Simulation summary

formula & system & method & remark & result \\
\hline
bare amorphous Al2O3 & surface Al atom (bonded to 4 O; 2.4 Å below the adsorbate-free surface's top heavy atom) beside reacted ZrCl4 (split into Cl3Zr (on Al and O) and Cl (on Al)), coverage 0.90 per nm² & PBEsol ΔSCF on r2SCAN+rVV10 geometries & its lab check passed, but had no case like this; one small patch, and a learned potential made the glass; its calibration, in a metal, may not carry over; other products may be lower & binding energy E$_b$ of the aluminum 2p3/2 level with respect to the vacuum level of the surface without adsorbates (calibrated to one measured line) 80.18 eV \\
clean (111) surface of aluminum & surface Al atom (bonded to 9 Al, and to O of the adsorbate; level with the adsorbate-free surface's top heavy atom; one of 2 alike) beside reacted H2O2 (split into H2O (on Al) and O (on Al)), at a coverage of 0.91/nm² & PBEsol ΔSCF on r2SCAN+rVV10 geometries & its lab check passed, but had no case like this; other products may be lower & binding energy of the Al 2p3/2 photoemission line (zero at the Fermi level, calibrated using one measured line) 73.11 eV; ΔE$_B$(Al 2p3/2) relative to the substrate line 0.46 eV \\